First-principles data

compound & symmetry & system & functional & result \\
\hline
Ta6NbVC4 & P3m1 & Mo substituting for V, 1 in 4 & HSE06 & theoretical gap between filled and empty levels 0.000 eV \\
orthorhombic La$_{2}$NiY & Pnma, no. 62 & - & r²SCAN & theoretical gap between filled and empty levels 0.000 eV \\
CaTi2O4-type magnesium aluminate & - & $\mathrm{Au_{Mg}}$ center, 1 in 10 & DSH & theoretical gap between filled and empty levels 4.913 eV; net spin moment of the cell 1 μB; largest spin moment on one atom 0.583 μB \\
tetragonal potassium tetrafluoroargentate(III) (KAgF$_{4}$) & I4/mcm, no. 140 & $\mathrm{Cd_{Ag}}$ center, 1 in 4 & DD-RSH-CAM & theoretical gap between filled and empty levels 5.233 eV; net spin moment of the cell 1 μB; largest spin moment on one atom 0.221 μB \\